First-principles data

[DFT-r2SCAN] Zr8O3N (#12): mass per unit volume = 6.77 g/cm3, energy above the convex hull of competing phases = 56 meV/atom, atomisation energy per atom = 6.68 eV/atom, electronic density of states at the Fermi level N(EF) = 0.27 per eV per atom
[DFT-r2SCAN] La12TiPd12Sn11 (#38) (remark: the magnetic order is undecided): net spin moment = 0.00 μB per atom
[DFT-r2SCAN] Ag2Al2TeS3 (#5): hydrogenic donor binding energy = 47.5 meV, orbit radius of a donor electron in the hydrogenic model = 18.0 Å, ε_static (point-charge screening) = 8.4
[DFT-r2SCAN] NaHfAu2 (#129): average volume per atom = 21.3 Å³/atom
[DFT-r2SCAN] ZnAlAsTe (102) (#113): specific surface energy = 0.51 J/m^2
[DFT-r2SCAN] SrSm3Si4 (#63): heat of formation = -0.76 eV/atom
[r²SCAN+rVV10] HgCdTeS (#160): average volume per atom = 29.7 Å³/atom
[DFT-r2SCAN] PrPd2Ga2 (P4/nmm): elastic shear modulus = 18 GPa, Young modulus = 52 GPa
[DFT-r2SCAN] ThNi (#63) (remark: the magnetic order is undecided): largest atomic magnetic moment = 0.04 μB, volume magnetization μ0M = 0.03 T, absolute spin polarisation at the Fermi level = 17 %, energetic preference for ferromagnetism over the lowest-lying alternative ordering = 1 meV per magnetic atom
[the study of doping limits (r²SCAN, against HSE06's band edges)] chalcopyrite ZnSnAs2: EF − EV at the p-type doping limit = -0.25 eV, EC − EF at the n-type doping limit = -0.41 eV
[r²SCAN+rVV10] spinel HgAl2S4: elastic shear modulus = 35 GPa, Young modulus = 92 GPa
[DFT-r2SCAN] Hf3Pd2Te (#139): heat of formation = -0.54 eV/atom
[DFT-r2SCAN] Sc4Se2S (#65): net spin moment = 0.00 μB per atom
[DFT-r2SCAN] Y5Rh4 (121) (#62): E_vac − EF = 2.78 eV
[DFT-r2SCAN] ordered W0.8Mo0.2 (#139), dilute solid solution of copper: enthalpy of solution of Cu = 1.30 eV, solution energy of Cu referenced to its chemical potential at saturation = 1.30 eV, Cu solute misfit volume ΔV = -3.1 Å^3, enthalpy of solution at saturation relative to that from the pure element = 0.00 eV
[DFT-r2SCAN] SnTe3 (001) (#4): ionization potential (IP) = 4.65 eV